compound, space group, functional, calculated smallest valence-to-conduction band separation at the same k-point [eV], mass density [g/cm3]
Cl₆Cs₂LiSc, "Fm3̄m, #225", PBE0, 6.18, 3.20